First-principles data

Compound & Space group & Functional & Result \\
\hline
monoclinic Ti$_{2}$FeAs & P2$_{1}$/m, No. 11 & DFT (r2SCAN) & intraband plasma frequency 2.12 eV; rms band velocity at the Fermi level 2.08 ×10⁵ m/s; ρ$_{0}$ × λ 24.0 ×10⁻¹⁶ Ω m²; lowest free-carrier plasma energy 2.03 eV; maximum plasma energy ħω_p 2.28 eV; ρλ along the most favorable axis 19.9 ×10⁻¹⁶ Ω m² \\
monoclinic Ag$_{4}$ScF$_{7}$ & C2/m, No. 12 & DFT (r2SCAN) & mean atomic volume 14.9 A^3/atom \\